First-principles data

DFT (r2SCAN) gives a N_O center in hafnium dioxide [Pca21, no. 29] (4-coordinate O site, mean O–Hf bond length 2.18 Å, spin-only moments 0 μB (charge +5) and 1 μB (charge +4), charge +5 in a higher-lying local minimum) (remark: it has rearranged away from the named sites; one charge is never the lowest (negative U); an unsure charge correction; one charge would lose its carrier to a band; a lower structure may be missing) a mass-weighted displacement ΔQ between the charge states (+5/+4) of 2.92 amu^½ Å and a largest displacement of an atom between the charge states (+5/+4) of 0.17 Å.
DFT (r2SCAN) predicts that the (Se_Si + F_i) complex in diamond cubic elemental silicon (spin magnetic moments of 0 and 1 μB in charge states +1 and 0, respectively) (remark: it has rearranged away from the named sites; depends on the cell's size) has a mass-weighted displacement ΔQ between the charge states (+1/0) of 2.75 amu^½ Å and a largest displacement of an atom between the charge states (+1/0) of 0.54 Å.
hybrid DFT (HSE06) predicts that an As vacancy near the interface of pseudomorphic In0.5Ga0.5As on InP(001) (9.6 Å into the In0.5Ga0.5As from interface 2, at a site bonded to 2 Ga + 2 In) (remark: one site in one model; one charge is only metastable; the defect moves or rebonds away from this site; not converged with the cell's size; this method missed its lab check; includes rebonding) has a mass-weighted displacement ΔQ between the charge states (-1/-3) of 12.6 amu^½ Å.
DD-r²SCAN gives a Pd_Ga center in 3C-gallium(III) phosphide (spin magnetic moments of 1 and 0 μB in charge states -2 and -3, respectively) a mass-weighted displacement ΔQ between the charge states (-2/-3) of 2.08 amu^½ Å and a largest displacement of an atom between the charge states (-2/-3) of 0.09 Å.
hybrid DFT (HSE06) gives the (Ge_Ga + Vac_Ga) complex in alpha-gallium(III) nitride (spin magnetic moments of 3 and 2 μB in charge states +1 and 0, respectively) (remark: the spin is unsure) a mass-weighted displacement ΔQ between the charge states (+1/0) of 1.80 amu^½ Å and a largest displacement of an atom between the charge states (+1/0) of 0.16 Å.
DD-r²SCAN predicts that the (Y_Zr + Vac_O) complex in hafnium zirconate [Pc, no. 7] (on the O sublattice with 1 Hf and 2 Zr neighbours, average bond length 2.11 Å, total magnetization 1 μB for q = 0 and 0 μB for q = -1, in a metastable structure at q = -1) (remark: the pair isn't bound at some charges) has a mass-weighted displacement ΔQ between the charge states (0/-1) of 2.31 amu^½ Å and a largest displacement of an atom between the charge states (0/-1) of 0.11 Å.
hybrid DFT (HSE06) predicts that interstitial C near the interface of amorphous HfO2 on amorphous InGaZn4O7 (4.3 Å into the amorphous HfO2 from interface 1, bonded to 3 O at charge +4, bonded to 1 Hf + 2 O at charge +2) (remark: one site in one model; one charge is only metastable; includes a wider rearrangement of the stack; not converged with the cell's size; this method missed its lab check; includes rebonding) has a mass-weighted displacement ΔQ between the charge states (+4/+2) of 18.7 amu^½ Å.
hybrid DFT (HSE06) predicts that N on O's site near the interface of amorphous SiO2 on amorphous InGaZnO4 (5.5 Å into the amorphous SiO2 from interface 1, at a site bonded to 2 Si) (remark: one site in one model; includes a wider rearrangement of the stack; not converged with the cell's size; an unsure charge correction; this method missed its lab check; includes rebonding) has a mass-weighted displacement ΔQ between the charge states (+5/+3) of 17.4 amu^½ Å.
HISS gives interstitial H in zinc-blende CdTe [F-43m] (net spin 1 μB at charge 0 and 0 μB at charge -1) (remark: one charge is never the lowest (negative U)) a mass-weighted displacement ΔQ between the charge states (0/-1) of 17.32 amu^½ Å and a largest displacement of an atom between the charge states (0/-1) of 2.52 Å.
DFT (r2SCAN) gives the (N_O + H_i) complex in indium gallium zinc oxide [P2/m, no. 10] (ordered-cation cell, O site, neighbours 2 Ga + 2 Zn, d_avg = 2.03 Å, M = 1 μB (q = +1), M = 0 μB (q = 0), metastable at q = 0) (remark: one charge is never the lowest (negative U); the pair isn't bound at some charges) a mass-weighted displacement ΔQ between the charge states (+1/0) of 4.28 amu^½ Å and a largest displacement of an atom between the charge states (+1/0) of 0.35 Å.
hybrid DFT (HSE06) gives V_Ga close to the coherent Al0.5Ga0.5N/GaN(0001) heterointerface, Al0.5Ga0.5N strained to GaN (interface 1 (Ga-polar (0001) GaN vs Al0.5Ga0.5N), 4.1 Å into Al0.5Ga0.5N, 4 N nearest neighbours) (remark: one site in one model; the defect moves or rebonds away from this site; this method missed its lab check; includes rebonding) a mass-weighted displacement ΔQ between the charge states (+3/0) of 11.3 amu^½ Å.
hybrid DFT (HSE06) predicts that Pt on Ti's site in rutile TiO2 [P42/mnm] (net spin 1 μB at charge +1 and 0 μB at charge 0) (remark: depends on the cell's size) has a mass-weighted displacement ΔQ between the charge states (+1/0) of 2.55 amu^½ Å and a largest displacement of an atom between the charge states (+1/0) of 0.17 Å.
hybrid DFT (HSE06) gives the (Ge_Si + Na_i) complex in quartz (silicon dioxide) [P3221, no. 154] (total magnetization (μB): 1 for q = 0, 0 for q = -1, metastable minimum for q = 0) (remark: it has rearranged away from the named sites; one charge is never the lowest (negative U)) a mass-weighted displacement ΔQ between the charge states (0/-1) of 2.94 amu^½ Å and a largest displacement of an atom between the charge states (0/-1) of 0.19 Å.
DFT (r2SCAN) gives P on C's site next to a vacancy of C in 4H-SiC [P63mc] (on the hexagonal site of C and the hexagonal site of C, net spin 1 μB at charge 0 and 0 μB at charge -1) (remark: one charge is never the lowest (negative U)) a mass-weighted displacement ΔQ between the charge states (0/-1) of 2.64 amu^½ Å and a largest displacement of an atom between the charge states (0/-1) of 0.44 Å.
DFT (r2SCAN) predicts that the (Zn_Al + Vac_Al) complex in wurtzite aluminium nitride (spin magnetic moments of 3 and 2 μB in charge states -1 and -2, respectively) (remark: the spin is unsure; the pair isn't bound at some charges) has a mass-weighted displacement ΔQ between the charge states (-1/-2) of 0.89 amu^½ Å and a largest displacement of an atom between the charge states (-1/-2) of 0.07 Å.
hybrid DFT (HSE06) gives gallium substituting for hafnium near the interface of amorphous HfO2 on amorphous In3GaZn2O8 (distance to interface 2 = 1.2 Å, in a-HfO2, O coordination number 6) (remark: one site in one model; a metastable level; involves a charge at which the stack's own anions bond to each other; this method missed its lab check; includes rebonding) a mass-weighted displacement ΔQ between the charge states (+1/0) of 12.0 amu^½ Å.